Calculated properties

When polar orthorhombic (Pca21) ZrO2 with Sr on 3.12% of the cation sites and Mo on 3.12% of the cation sites (stress-free, one quasi-random Zr30SrMoO64 cell, uniform polarization reversal through the tetragonal structure) is calculated with r2SCAN+rVV10 (remark: this method missed its lab check; real films switch at far lower fields), the forward intrinsic coercive field (maximum-slope estimate from the switching path) is 7.3 MV/cm and the backward-switching intrinsic Ec, from the steepest gradient of the energy–polarization path is 7.3 MV/cm.
We ran r²SCAN on polar o-Hf0.5Zr0.5O2 with 6.25% of the cations replaced by Sr and 3.12% of the O sites left vacant as compensation (biaxially strained (+2%) (111) film, single Hf15Zr15Sr2O62 SQS, coherent polarization reversal by exchange of the polar and nonpolar spacer layers) (remark: the same calculation in r2SCAN+rVV10 missed its lab check; real films switch at far lower fields) and found that its forward intrinsic coercive field (maximum-slope estimate from the switching path) is 5.9 MV/cm and its backward-switching intrinsic Ec, from the steepest gradient of the energy–polarization path is 2.9 MV/cm.
When Mg-Ti co-doped wurtzite AlN with 16.7% Mg and 16.7% Ti on the cation sites ((0001) film with εxx = εyy = +1% in the film plane, one Al32Mg8Ti8N48 SQS supercell, all dipoles reversed together via the layered hexagonal structure) is calculated with r2SCAN+rVV10 (remark: this method missed its lab check; real films switch at far lower fields), the forward intrinsic coercive field (maximum-slope estimate from the switching path) is 19.6 MV/cm and the backward-switching intrinsic Ec, from the steepest gradient of the energy–polarization path is 19.2 MV/cm.
We ran r²SCAN on cation-codoped polar orthorhombic HfO2 containing Sc (3.12% of cation sites) and V (3.12% of cation sites) (fully relaxed, one Hf30ScVO64 SQS, uniform switching through the tetragonal P4_2/nmc structure) (remark: the same calculation in r2SCAN+rVV10 missed its lab check; real films switch at far lower fields) and found that its forward intrinsic coercive field (maximum-slope estimate from the switching path) is 18.1 MV/cm and its backward-switching intrinsic Ec, from the steepest gradient of the energy–polarization path is 15.8 MV/cm.
When polar o-ZrO2 with 6.25% of the cations replaced by Nd and 1.56% of the O sites left vacant as compensation ((001) film, 0% biaxial strain, Zr30Nd2O63 SQS cell, homogeneous polarization switching via the tetragonal phase) is calculated with GGA-PBEsol (remark: the same calculation in r2SCAN+rVV10 missed its lab check; real films switch at far lower fields), the forward intrinsic coercive field (maximum-slope estimate from the switching path) is 7.0 MV/cm and the backward-switching intrinsic Ec, from the steepest gradient of the energy–polarization path is 3.4 MV/cm.
We ran GGA-PBEsol on wurtzite ZnO with Li on 8.33% of the cation sites and Y on 8.33% of the cation sites (stress-free, one quasi-random Zn40Li4Y4O48 cell, uniform polarization reversal through the layered hexagonal structure) (remark: the same calculation in r2SCAN+rVV10 missed its lab check; real films switch at far lower fields) and found that its forward intrinsic coercive field (maximum-slope estimate from the switching path) is 11.5 MV/cm and its backward-switching intrinsic Ec, from the steepest gradient of the energy–polarization path is 12.0 MV/cm.
We ran r2SCAN+rVV10 on Mg-Si co-doped wurtzite Al0.75Sc0.25N with 8.33% Mg and 8.33% Si on the cation sites (no applied stress, one quasirandom Al28Sc12Si4Mg4N48 supercell, single-domain homogeneous reversal by way of the h-BN-type structure) (remark: this method missed its lab check; real films switch at far lower fields) and found that its forward intrinsic coercive field (maximum-slope estimate from the switching path) is 16.9 MV/cm and its backward-switching intrinsic Ec, from the steepest gradient of the energy–polarization path is 16.9 MV/cm.
We ran LDA on polar orthorhombic (Pca21) HfO2 with Sc on 6.25% of the cation sites and V on 6.25% of the cation sites (stress-free, one quasi-random Hf28Sc2V2O64 cell, uniform polarization reversal through the tetragonal structure) (remark: the same calculation in r2SCAN+rVV10 missed its lab check; the tetragonal structure is distorted; real films switch at far lower fields) and found that its forward intrinsic coercive field (maximum-slope estimate from the switching path) is 11.8 MV/cm and its backward-switching intrinsic Ec, from the steepest gradient of the energy–polarization path is 13.8 MV/cm.
When magnesium-doped wurtzite ZnS (25% of cation sites) (no applied stress, one quasirandom Zn36Mg12S48 supercell, single-domain homogeneous reversal by way of the h-BN-type structure) is calculated with r2SCAN+rVV10 (remark: this method missed its lab check; real films switch at far lower fields), the forward intrinsic coercive field (maximum-slope estimate from the switching path) is 32.6 MV/cm and the backward-switching intrinsic Ec, from the steepest gradient of the energy–polarization path is 32.5 MV/cm.
When polar o-HfO2 with 6.25% of the cations replaced by Y and 1.56% of the O sites left vacant as compensation (film orientation (111), biaxial strain +3%, one Hf30Y2O63 SQS, switching path: uniform, via Pbcm, oxygen through the cation planes) is calculated with r²SCAN (remark: the same calculation in r2SCAN+rVV10 missed its lab check; real films switch at far lower fields), the forward intrinsic coercive field (maximum-slope estimate from the switching path) is 20.7 MV/cm and the backward-switching intrinsic Ec, from the steepest gradient of the energy–polarization path is 19.4 MV/cm.
We ran r2SCAN+rVV10 on polar orthorhombic Hf0.5Zr0.5O2 with Sn substituting for 6.25% of the cations (biaxially strained (+2%) (001) film, single Hf15Zr15Sn2O64 SQS, coherent polarization reversal by exchange of the polar and nonpolar spacer layers) (remark: this method missed its lab check; the path passes a structure below both polar states; real films switch at far lower fields) and found that its forward intrinsic coercive field (maximum-slope estimate from the switching path) is 26.7 MV/cm and its backward-switching intrinsic Ec, from the steepest gradient of the energy–polarization path is 28.9 MV/cm.
When ZrO2 (polar orthorhombic, No. 29) doped with Ta on 6.25% of cation sites and N on 3.12% of anion sites (zero external stress, single Zr30Ta2O62N2 SQS cell, concerted ferroelectric switching by O migration across the cation layers via Pbcm) is calculated with r2SCAN+rVV10 (remark: this method missed its lab check; real films switch at far lower fields), the forward intrinsic coercive field (maximum-slope estimate from the switching path) is 14.0 MV/cm and the backward-switching intrinsic Ec, from the steepest gradient of the energy–polarization path is 13.6 MV/cm.
We ran GGA-PBEsol on polar o-HfO2 with 6.25% of the cations replaced by Sr and 3.12% of the O sites left vacant as compensation (film orientation (111), biaxial strain +2%, one Hf30Sr2O62 SQS, switching path: uniform, via Pbcm, oxygen through the cation planes) (remark: the same calculation in r2SCAN+rVV10 missed its lab check; the polar phase is strongly distorted; real films switch at far lower fields) and found that its forward intrinsic coercive field (maximum-slope estimate from the switching path) is 18.3 MV/cm and its backward-switching intrinsic Ec, from the steepest gradient of the energy–polarization path is 18.4 MV/cm.
When polar orthorhombic Hf0.5Zr0.5O2 with Ti substituting for 12.5% of the cations (film orientation (001), biaxial strain -2%, one Hf14Zr14Ti4O64 SQS, switching path: uniform, via Pbcm, oxygen through the cation planes) is calculated with GGA-PBEsol (remark: the same calculation in r2SCAN+rVV10 missed its lab check; real films switch at far lower fields), the forward intrinsic coercive field (maximum-slope estimate from the switching path) is 13.7 MV/cm and the backward-switching intrinsic Ec, from the steepest gradient of the energy–polarization path is 13.7 MV/cm.
When polar o-Hf0.5Zr0.5O2 with 6.25% of the cations replaced by Ca and 3.12% of the O sites left vacant as compensation ((111) film, 0% biaxial strain, Hf15Zr15Ca2O62 SQS cell, homogeneous polarization switching via the tetragonal phase) is calculated with GGA-PBEsol (remark: the same calculation in r2SCAN+rVV10 missed its lab check; the tetragonal structure is distorted; real films switch at far lower fields), the forward intrinsic coercive field (maximum-slope estimate from the switching path) is 11.6 MV/cm and the backward-switching intrinsic Ec, from the steepest gradient of the energy–polarization path is 8.2 MV/cm.
We ran GGA-PBEsol on Li-Si co-doped wurtzite AlN with 4.17% Li and 8.33% Si on the cation sites (no applied stress, one quasirandom Al42Si4Li2N48 supercell, single-domain homogeneous reversal by way of the h-BN-type structure) (remark: the same calculation in r2SCAN+rVV10 missed its lab check; real films switch at far lower fields) and found that its forward intrinsic coercive field (maximum-slope estimate from the switching path) is 27.5 MV/cm and its backward-switching intrinsic Ec, from the steepest gradient of the energy–polarization path is 27.7 MV/cm.